First-principles data

compound  symmetry  case  method  remark  calculated band gap [eV]
cubic Ho5Tm3Ir2Al2  F-43m, cubic  -  r²SCAN  4f levels left out  0.00
cubic Pb7SnTe8  Fm-3m, cubic  -  HSE  -  0.73
monoclinic Tl2Ga2Se3S  C2/c, monoclinic  -  DD-r2SCANH with spin-orbit coupling  -  2.18
CaBi4Si3O13  P63  -  HSE  -  4.71
rhombohedral RbLuO2  R-3m, rhombohedral  -  HSE  -  5.02
orthorhombic BeZnP4  Pbca, orthorhombic  -  HSE  -  1.81
Ba2ScCl7  P42/m  -  r²SCAN  -  4.40
PbCu16Al16Te15S16  P1  -  B3LYP  -  1.48
TlBeAlO4  Pnma  -  HSE  -  2.84
triclinic Ag16B15NO32  P1, triclinic  start: r²SCAN  GW (G0W0@r2SCAN)  -  2.96
Li2Ir  P-3m1  -  r²SCAN  -  0.00
monoclinic CaY2HfSe6  C2/m, monoclinic  -  G0W0 with spin-orbit coupling  -  2.48
CaYGaGeO6  P21  -  DD-r2SCANH with spin-orbit coupling  -  6.41
hexagonal Ti5AlB8  P6_3/mmc, hexagonal  -  r²SCAN  -  0.00
hexagonal BaHgO2  P6_3/mcm, hexagonal  -  HSE  -  3.79
triclinic Be11Al2Si11P24  P1, triclinic  without spin polarization  LAK  -  0.72
Rb2AsSe2  P21/c  -  HSE06+D3  -  2.65
triclinic GaSiS3  P1, triclinic  -  r2SCANh  -  3.85
orthorhombic Ca3YbS4  Pmmm, orthorhombic  -  HSE  -  1.38
cubic NaAc3GeTe3  I4_132, cubic  -  HSE  -  0.71
rhombohedral Ti8Si3N10  R3m, rhombohedral  -  r²SCAN  -  0.00
ThHfO4  P2/c  -  r2SCAN+rVV10  -  5.00
MgAl2O4 spinel  -  -  HSE  -  7.18
tetragonal Sr3Cr4P4  I4/mmm, tetragonal  -  HSE  -  0.00